{"formula": "IrTi2", "sg": "Cmcm, orthorhombic", "xc": "DFT-r2SCAN", "worst-axis resistivity scaling figure of merit ρ_0 × λ [×10⁻¹⁶ Ω m²]": 28.0}